Calculations on a parallel bilayer of ZrSe2 in AbC CaB stacking (sites lettered from the bottom, anions in capitals) with DFT (LDA) (remark: not checked against measurements; rough, as the gap is nearly or fully closed) yield an energy difference ΔE from the AbC AbC configuration of 93.46 meV per unit cell and a d_int (distance between the layers' facing atomic planes) of 3.426 Å.

Calculations on the reaction 5/2 [AlCl3]2(g) + TiF4(g) + 7/2 H2(g) → TiAl(s) + 4 AlCl2F(g) + 7 HCl(g) with CCSD(T) with measured sublimation enthalpies and rev-vdW-DF2's formation energy of the solid yield a ΔH_r at 298 K of 9.59 eV.

Calculations on BCl adsorbed on the Co (0001) facet with optB88-vdW//rev-vdW-DF2 (remark: the same calculation in rev-vdW-DF2 missed its lab check) yield an energy of formation from BH3(g), HCl(g) and H2(g) of -2.11 eV.

With scalar-relativistic MP2, we obtain for an isolated system of one neutral nitrogen atom and one neutral tin atom (lowest electronic state found, relative to the separate atoms) (remark: not checked against measurements) an E_int at R = 0.45 Å of 992.3 eV, an E_int at R = 0.5 Å of 735.0 eV, an E_int at R = 0.6 Å of 411.0 eV, an E_int at R = 0.7 Å of 240.0 eV, an E_int at R = 0.8 Å of 146.0 eV and an E_int at R = 0.9 Å of 91.46 eV.

With DFT (r2SCAN), we obtain for Si_{Hf}-H_{i} in HfO2 (Pca21, no. 29) (charge -1, C1 symmetry, local vibrational mode: the 6th highest of 6, mainly a stretch of O-Si) (remark: may lie within the host's longitudinal optical band) a fraction of the mode's kinetic energy on one O atom 1.67 Å from the defect Si atom of 0.49, a fractional contribution of the defect's silicon atom to the kinetic energy of the mode of 0.31, a fractional contribution of the defect's hydrogen atom to the kinetic energy of the mode of 0.04 and a fraction of the mode's kinetic energy on one O atom 1.66 Å from the defect Si atom of 0.03.

With hybrid DFT (HSE06), we obtain for the point defect Y_{C} in diamond (C) (in its lowest form at each charge) an acceptor ionization energy (0/-) of 2.38 eV, a ∂(ε(0/-1) − E_VBM)/∂P of 3 meV/GPa and a pressure coefficient of the energy separation from the (0/-1) level up to the CBM of 3 meV/GPa.

Calculations on gaseous NiO2 (name: nickel dioxide) with ωB97M-V//ωB97X-D3(BJ) (remark: not checked against measurements; unsure, as CCSD(T) disagrees; a ground state's spin is unsure) yield an EA_v of 2.98 eV and an adiabatic electron affinity EA_ad of 3.17 eV.

With a collision-limit estimate on ωB97M-V//PBE0-D3(BJ), we obtain for the gas-phase reaction SnH2 → SnH + H (remark: not checked against measurements; spin-orbit coupling is treated only roughly) an upper bound on log10(k∞/s⁻¹) at 200 °C of -12.1, an upper bound on log10(k∞/s⁻¹) at 300 °C of -7.2 and an upper bound on log10(k∞/s⁻¹) at 400 °C of -3.8.

Calculations on the gas-phase reaction ZnMeF → ZnMe + F with a collision-limit estimate on ωB97M-V//PBE0-D3(BJ) (remark: not checked against measurements) yield an upper bound on log10(k∞/s⁻¹) at 200 °C of -42.2, an upper bound on log10(k∞/s⁻¹) at 300 °C of -31.9 and an upper bound on log10(k∞/s⁻¹) at 400 °C of -24.6.

With HSE06 on r2SCAN geometries, we obtain for an O atom (bonded to 2 Ga and 2 Zn at 1.88 to 2.08 Å) in amorphous InGaZnO4 of low density (5.24 g/cm³) (defect-free, quenched sample 8) (remark: such values missed their lab check; a learned potential made the glass) a ¹⁷O quadrupolar coupling constant C_Q of -3.04 MHz.

With LDA on r2SCAN+rVV10 geometries, we obtain for a shorted MIM capacitor with a wurtzite Al0.67Sc0.33N(0001) dielectric and Pt(111) electrodes (8 cation planes thick, ordered alloy with zigzag chains of the rarer cation, fcc Pt strained to fit the film, abrupt single-domain model, with 1/3 H added for each outermost cation at its top interface, polarized away from the top interface) (remark: not checked against measurements) a Δ(E_CBM − E_F) at the top interface relative to the stoichiometric termination of 0.16 eV.

With r2SCAN on r2SCAN+rVV10 geometries, we obtain for a C atom (bonded to H, C and N; C-C 1.36 Å, C-N 1.37 Å) of intact adsorbed imidazole on (2×2)-O_hcp/Ru(0001) at θ_O = 0.25 (coverage 0.99 per nm²) a ground-state partial charge on C from Bader analysis of 0.24 e.

With rev-vdW-DF2, we obtain for the band of the rock of NH2 bonded to Si (mixed with the rock of CH3 bonded to Si; 2 modes per cell) at the reacting site after the step N-H* + SiMe3(NMe2) → N-SiMe3* + HNMe2 on Si(100)-(2×1), with one NH2 and one H on each dimer, and every NH2 on the same side of the row (1.2 nm² cell) (remark: not checked against measurements; the product may have lower forms) an out-of-plane IR intensity per cell of 5.1 km/mol.

Calculations on the reaction Ni(CO)* → Ni* + CO* on Ni-terminated δ-Ni2Si(100) (axes b < a < c) with RPBE//rev-vdW-DF2 (remark: this method puts whole depositions too far uphill) yield a ΔE of reaction with adsorbates at infinite separation of 0.02 eV.

Calculations on a Si vacancy with added 3 H near the interface of SiO2 on the polar faces of 4H-SiC (3.2 Å into the 4H-SiC from interface 1, the Si face, (0001), of 4H-SiC against SiO2) with hybrid DFT (HSE06) (remark: one site in one model; this method missed its lab check) yield an isotropic C-13 hyperfine coupling of the atom with the largest spin density, charge state 0 of 83.1 MHz.

With r2SCAN+rVV10, we obtain for the reaction O-H* + O-HfCl3* → (O)2HfCl2* + HCl (later ligand exchange; following O-H* + HfCl4 → O-HfCl3* + HCl; the grafted Hf is bonded to one O and one OH of the surface) on OH-covered a-SiO2 with 4.1 OH nm⁻² (1.45 nm² cell) (remark: one patch of a glass that a learned potential made) a TS distance between the H and Cl atoms that become bonded of 1.29 Å, a d(O–H) at the TS (bond cleaved) of 2.32 Å, a d(Hf–Cl) at the TS (bond cleaved) of 3.13 Å and a ν_i(TS), lower bound of 47 cm⁻¹.